First-principles data

We ran LAK on r²SCAN geometries on an O atom (bonded to 1 In, 1 Ga and 2 Zn; 3.08 Å from the defect) at an O vacancy (charge +2; the missing O was bonded to 2 In and 2 Zn; nearest metals Zn at 2.0 Å, In at 2.2 Å, In at 2.5 Å, Zn at 2.6 Å and Ga at 3.1 Å) in amorphous InGaZnO4 (remark: such values missed their lab check; a learned potential made the glass; includes a lasting rearrangement of the glass) and found that its ¹⁷O quadrupole coupling C_Q (eQV_zz/h) is 2.55 MHz.